First-principles data

Ba2CuSi (space group P6_3/mmc, #194) was studied in a learned potential, which relaxed it where DFT didn't, where its volume from machine-learning force field relaxation without DFT refinement equals 35.85 Å^3/atom, its MLIP formation energy of the MLIP-relaxed structure equals -0.274 eV per atom and its energy above hull (E_hull) from relaxation with only a machine learning interatomic potential equals 28 meV atom⁻¹.